Calculated properties

[HISS + one-dimensional multiphonon theory with HSE06 coupling] α-quartz SiO2, C-for-Si substitution (C_Si), total magnetic moment 1 μB for q = +1 and 0 μB for q = 0 (remark: one vibration describes it poorly; the carrier changes its orbital on the way; from an extrapolated curve; near or past the s-wave limit, so it only shows fast capture; such values missed their lab check badly, and real capture can be far faster): hole-capture cross section of the 0 charge state at 300 K, direct multiphonon process = 5.5e-20 cm²
[HSE06 + one-dimensional multiphonon theory] monoclinic HfO2 in P21/c, interstitial Hf, net spin 1 μB at charge +1 and 0 μB at charge 0, in a metastable form at charge 0 (remark: near or past the s-wave limit, so it only shows fast capture; such values missed their lab check badly, and real capture can be far faster): direct multiphonon electron capture cross-section at 300 K, charge state +1 = 2.7e-13 cm², direct multiphonon electron capture cross-section at 150 K, charge state +1 = 4.9e-13 cm², direct multiphonon electron capture cross-section at 450 K, charge state +1 = 1.9e-13 cm², electron capture coefficient Cn at 300 K by direct multiphonon capture, initial charge state +1 = 2.5e-06 cm³/s, Ea of the electron capture cross section around 300 K, defect initially in charge state +1 = -0.02 eV
[r2SCAN + one-dimensional multiphonon theory with HSE06 coupling] Si, Y substitutional (Y_Si), total magnetic moment 1 μB for q = 0 and 0 μB for q = -1 (remark: from an extrapolated curve; other routes probably dominate; such values missed their lab check badly, and real capture can be far faster): hole-capture cross section of the -1 charge state at 300 K, direct multiphonon process = 2.2e-16 cm²
[HISS + one-dimensional multiphonon theory with HSE06 coupling] AlN, N-on-Al antisite (N_Al), total spin moment of 0 μB in the 0 charge state and 1 μB in the -1 charge state, with a metastable structure in the 0 charge state (remark: a lower electronic state was found; other routes probably dominate; depends on where the coupling is taken; such values missed their lab check badly, and real capture can be far faster): hole-capture cross section of the -1 charge state at 300 K, direct multiphonon process = 8.3e-17 cm²